First-principles data

Compound	Case	Functional	Remark	A_iso(¹⁷O) [MHz]	Smallest-magnitude principal component of the oxygen-17 hyperfine interaction [MHz]	¹⁷O HFC tensor principal value of intermediate magnitude [MHz]	Principal value of A(¹⁷O) with the largest magnitude [MHz]
a-InGaZnO (In:Ga:Zn = 1:1:2)	O atom (neighbours Ga at 1.81 Å (which has 4 O), Ga at 1.86 Å (3 O), In at 2.25 Å (6 O); 2.69 Å from the defect) at an O vacancy (charge +1; the missing O was bonded to 1 In, 1 Ga and 2 Zn; nearest metals Ga at 1.7 Å, Zn at 2.2 Å, In at 2.4 Å, Zn at 2.9 Å and Ga at 3.2 Å)	r2SCAN	not checked against measurements; a learned potential made the glass; this form is never the stable one in HSE06	-45.4	-32.8	-33.3	-70.1
amorphous InGaZnO4 (cooled at 270 K/ps)	O atom (neighbours Ga at 1.82 Å (which has 4 O), In at 2.03 Å (4 O), Zn at 2.18 Å (3 O); 1.95 Å from the defect) at an O vacancy holding one H (charge 0; as H on metal; the missing O was bonded to 1 In, 1 Ga and 1 Zn; nearest metals Zn at 1.4 Å, Ga at 2.0 Å, In at 3.0 Å, In at 3.2 Å and Ga at 3.3 Å)	LAK on r²SCAN geometries	not checked against measurements; a learned potential made the glass; it may ionize in a larger cell; this form is never the stable one in HSE06	-55.0	-37.3	-37.9	-89.9
a-InZnO (In:Zn = 1:5)	O atom (neighbours Zn at 1.95 Å (which has 4 O), Zn at 1.98 Å (4 O), Zn at 2.02 Å (4 O), Zn at 2.03 Å (4 O); 2.31 Å from the defect) at interstitial H (charge 0; as H on metal; nearest metals Zn at 1.7 Å, Zn at 1.7 Å, Zn at 2.4 Å, Zn at 2.7 Å and Zn at 2.8 Å)	r2SCAN	a learned potential made the glass; this form is never the stable one in HSE06	-45.0	-18.0	-18.0	-98.0
amorphous In-Ga-Zn oxide (In:Ga:Zn = 2:1:1)	O atom (neighbours Ga at 1.88 Å (which has 5 O), Zn at 2.06 Å (4 O), Zn at 2.07 Å (4 O), In at 2.21 Å (6 O); H at 2.21 Å; 2.21 Å from the defect) at interstitial H (charge 0; as H on metal; nearest metals Zn at 1.8 Å, Zn at 1.9 Å, In at 2.0 Å, Zn at 2.4 Å and Ga at 3.2 Å)	r2SCAN	a learned potential made the glass; this form is never the stable one in HSE06	-45.7	-27.7	-27.9	-81.6
a-InGaZnO (In:Ga:Zn = 1:3:2)	O atom (neighbours Ga at 1.84 Å (which has 3 O), Zn at 1.94 Å (4 O), In at 2.07 Å (5 O); 2.95 Å from the defect) at an O vacancy holding one H (charge 0; as H on metal; the missing O was bonded to 3 Ga; nearest metals Ga at 1.8 Å, Ga at 1.8 Å, Ga at 2.0 Å, Ga at 3.5 Å and Zn at 3.5 Å)	HSE06 on r²SCAN geometries	not checked against measurements; a learned potential made the glass; it may ionize in a larger cell; this form is never the stable one in HSE06	-49.9	-41.0	-41.3	-67.2
a-GaZnO (Ga:Zn = 1:2)	O atom (neighbours Ga at 1.81 Å (which has 4 O), Ga at 1.88 Å (3 O), Zn at 1.93 Å (4 O); 2.65 Å from the defect) at an O vacancy (charge +1; the missing O was bonded to 2 Ga and 2 Zn; nearest metals Ga at 1.7 Å, Zn at 2.4 Å, Zn at 2.7 Å, Ga at 2.9 Å and Zn at 3.3 Å)	LAK on r²SCAN geometries	not checked against measurements; a learned potential made the glass; it may ionize in a larger cell; this form is never the stable one in HSE06	-78.0	-66.0	-66.0	-101
a-InGaO (In:Ga = 1:2)	O atom (neighbours Ga at 2.07 Å (which has 5 O), In at 2.19 Å (5 O), In at 2.24 Å (6 O), In at 2.57 Å (6 O); 1.59 Å from the defect) at an O vacancy (charge +1; the missing O was bonded to 1 In and 2 Ga; nearest metals Ga at 1.7 Å, In at 1.9 Å, Ga at 2.3 Å, In at 2.7 Å and Ga at 3.5 Å)	HSE06 on r²SCAN geometries	not checked against measurements; a learned potential made the glass; this form is never the stable one in HSE06	-111	-97.0	-99.0	-138
a-GaZnO (Ga:Zn = 1:5)	O atom (neighbours Zn at 1.96 Å (which has 4 O), Zn at 2.01 Å (4 O), Zn at 2.06 Å (4 O), Zn at 2.08 Å (4 O); 2.47 Å from the defect) with the most spin in its sphere at interstitial H (charge 0; as H on metal; nearest metals Zn at 1.7 Å, Zn at 1.8 Å, Zn at 3.0 Å, Zn at 3.2 Å and Zn at 3.3 Å)	HSE06 on r²SCAN geometries	a learned potential made the glass; this form is never the stable one in HSE06	-32.0	5.0	5.0	-105
a-InGaZnO (In:Ga:Zn = 1:1:4)	O atom (neighbours Ga at 1.86 Å (which has 4 O), Zn at 1.96 Å (3 O), In at 2.09 Å (5 O); 2.67 Å from the defect) at an O vacancy (charge +1; the missing O was bonded to 1 In and 2 Zn; nearest metals Zn at 1.6 Å, Zn at 1.7 Å, Zn at 2.7 Å, In at 3.0 Å and In at 3.1 Å)	LAK on r²SCAN geometries	not checked against measurements; a learned potential made the glass; it may ionize in a larger cell; this form is never the stable one in HSE06	-31.8	-23.9	-24.3	-47.2
a-GaZnO (Ga:Zn = 1:1)	O atom (neighbours Ga at 1.83 Å (which has 3 O), Ga at 1.84 Å (4 O), Zn at 2.00 Å (4 O); 3.09 Å from the defect) at an O vacancy (charge +1; the missing O was bonded to 2 Ga and 1 Zn; nearest metals Ga at 1.8 Å, Ga at 1.9 Å, Zn at 2.6 Å, Ga at 3.5 Å and Ga at 3.8 Å)	HSE06 on r²SCAN geometries	not checked against measurements; a learned potential made the glass; this form is never the stable one in HSE06	-26.9	-18.4	-18.8	-43.3
a-InZnO (In:Zn = 1:3)	O atom (neighbours Zn at 1.95 Å (which has 4 O), Zn at 1.99 Å (4 O), Zn at 2.00 Å (4 O), Zn at 2.02 Å (4 O); 2.69 Å from the defect) at interstitial H (charge 0; as H on metal; nearest metals Zn at 1.7 Å, Zn at 2.1 Å, Zn at 2.5 Å, Zn at 2.8 Å and Zn at 3.1 Å)	LAK on r²SCAN geometries	a learned potential made the glass; the structure isn't a minimum in HSE06; this form is never the stable one in HSE06	-26.0	-11.6	-11.7	-54.7
Ga2O3 with an amorphous structure	O atom (neighbours Ga at 1.85 Å (which has 3 O), Ga at 1.89 Å (5 O), Ga at 1.99 Å (5 O); 5.03 Å from the defect) at an O vacancy holding two H (charge +1; as one H on metal and a hydroxyl; the missing O was bonded to 3 Ga; nearest metals Ga at 2.0 Å, Ga at 2.2 Å, Ga at 2.6 Å, Ga at 2.7 Å and Ga at 2.9 Å)	HSE06 on r²SCAN geometries	not checked against measurements; a learned potential made the glass; this form is never the stable one in HSE06	-65.5	-55.3	-56.3	-84.8